Simulation summary

TiIrGe in P-6m2, -1.5% uniaxial strain along [0001] / r²SCAN / density of states within about 0.2 eV of the Fermi level: 0.609 states/eV per atom / mean Fermi velocity: 4.638 10⁵ m/s / energy relative to the unstrained cell: 3.436 meV/atom / uniaxial stress, positive in tension: -5.309 GPa
CaLiPb in I4/mmm / GGA-PBEsol / density of states within about 0.2 eV of the Fermi level: 0.661 states/eV per atom
Ta4Mo in R-3m, uniaxially strained by +2.25% along [11-20] / rev-vdW-DF2 / density of states within about 0.2 eV of the Fermi level: 1.094 states/eV per atom
Li2Pd3Zn in P4/mmm / HSE06 / density of states within about 0.2 eV of the Fermi level: 0.171 states/eV per atom / shear modulus (Hill average): 47.29 GPa / Young's modulus (Hill average): 120.9 GPa / elastic constant C11: 138.4 GPa / elastic constant C12: 70.58 GPa / elastic constant C13: 65.57 GPa
TaCu2 in P63/mmc / HSE06 / density of states within about 0.2 eV of the Fermi level: 0.533 states/eV per atom
PdPtAuCu2 in Cm, at a pressure of 5 GPa / rev-vdW-DF2 / density of states within about 0.2 eV of the Fermi level: 0.431 states/eV per atom
LaZnGa2 in R-3m / HSE12s / density of states within about 0.2 eV of the Fermi level: 0.324 states/eV per atom / mean Fermi velocity: 6.557 10⁵ m/s
MnAsS4 in C2/m / r2SCAN+rVV10 / density of states within about 0.2 eV of the Fermi level: 0.164 states/eV per atom / spin polarisation near the Fermi level: -10.23 % / largest spin moment on one atom: 2.802 μB